At the HSE06-D3(BJ)//r2SCAN+rVV10 level, Mo(CO)6 adsorbed on hydroxylated (1̄11) surface of monoclinic HfO₂ with terminal and bridging OH coverages of 2.3 and 2.3 nm⁻², respectively (1.31 nm² of surface per supercell) (remark: not checked against measurements) shows an adsorption energy for molecular (undissociated) adsorption, negative if favorable of -0.98 eV. According to transition-state theory on rev-vdW-DF2//r2SCAN+rVV10, tricarbonyl(trimethylenemethane)ruthenium adsorbed on a full inhibitor layer of butylphosphonic acid (bound by BuPO3H2 → PC4H10O3* + H*; 2.8 per nm²) on wz-CoO(0001) with 5.7 bridging OH nm⁻², as a model of the native oxide on cobalt (1.40 nm² of surface per supercell) (remark: not checked against measurements; this method nearly closes the oxide's gap; with estimated vibrations) has a log10(k_des/s⁻¹) for molecular desorption at 150 °C of 12.7. According to r2SCAN+rVV10, H2 adsorbed on a full inhibitor layer of iodoethane (bound by EtI → C2H5* + I*; 1.7 per nm²) on bare TiN(100) surface (1.78 nm² of surface per supercell) has a supercell dipole moment change due to adsorption, positive when the positive end points to the vacuum of 0.03 e Å, an adsorption-induced work function change of -0.02 eV, a ZPE correction to the adsorption energy of 0.13 eV and a harmonic-limit adsorption entropy at 250 °C, 1 bar of -111 J/(mol K). According to transition-state theory on rev-vdW-DF2//r2SCAN+rVV10, the reaction Ru(acac)2(CO)2 → Ru(acac)(CO)2* + acac* (Ru(acac)2(CO)2 = bis(acetylacetonato)dicarbonylruthenium) at a full inhibitor layer of acetic acid (bound by AcOH → C2H3O2* + ½ H2; 7.6 per nm²), less one molecule per cell, on clean (0001) surface of ruthenium (at a gas pressure of 10 Pa, in a 1.57 nm² simulation cell) (remark: not checked against measurements; a surface atom is drawn up, over an unknown barrier; from a constrained structure, not a true saddle; its electronic state is in doubt; the final products' energy is unknown; with estimated vibrations) has a lg(r_net / s⁻¹) per site, competing pathways excluded, T = 150 °C of -65.3, a lg(r_net / s⁻¹) per site, competing pathways excluded, T = 250 °C of -53.5 and a lg(r_net / s⁻¹) per site, competing pathways excluded, T = 350 °C of -45.5.